Simulation summary

| Compound | Case | Theory | Remark | Si(attacked)–O(molecule) distance [angstrom] |
|---|---|---|---|---|
| a-Si:H (10% H, H12Si108 cell) | reaction Si-H + CH3OH → Si-OCH3 + H2 of one molecule with one Si-H bond, at one 1.49 Å bond picked for a low product, with the attacked Si bonded to 1 H and 3 Si, and the leaving H to 1 Si, in the product | r2SCAN+rVV10 | a learned potential made the glass | 1.64 |